| Compound | Symmetry | Case | Theory | Remark | Surface energy per unit area [J/m2] |
|---|---|---|---|---|---|
| K2Na2ThO4 | C2/m | (001) surface, 14.2 Å film | MACE-MPA-0 (machine-learned potential) | - | 0.2 |
| BaPtZnIn | R3m | (11-20) surface plane, 9.0 Å thick film | vdW-DF-cx | doubtful: it includes the strain energy of another functional's geometry | 0.9 |
| Ti2IrGe2 | C2/m | (100) surface plane, 8.7 Å thick film | PBEsol | - | 1.9 |
| Cu5In | P-62m | (10-10) surface plane, 11.9 Å thick film | HISS | doubtful: it includes the strain energy of another functional's geometry | 1.5 |
| Pd2Au8Ag | C2/m | (001) surface plane, 12.3 Å thick film | HISS | doubtful: it includes the strain energy of another functional's geometry | 1.3 |
| FeBi2F8 | C2/m | (001) surface plane, 8.8 Å thick film | r2SCAN+rVV10 | - | 0.5 |
| NiTi | Pnma | (010) surface plane, 4.1 Å thick film | LDA | doubtful: it includes the strain energy of another functional's geometry | 2.6 |
| MgAu7Al2 | I4/mmm | (110) surface plane, 4.3 Å thick film | PBEsol | - | 1.0 |